crystal, symmetry, system, method, remark, mass-weighted displacement ΔQ between the charge states (+1/0) [amu^½ Å], largest displacement of an atom between the charge states (+1/0) [Å]
orthorhombic HfO₂, "Pca2₁, orthorhombic", "Sc-for-Hf substitution, μ_tot(q = +1) = 2 μB, μ_tot(q = 0) = 1 μB", HISS, the same atoms are lower as another defect, 3.44, 0.18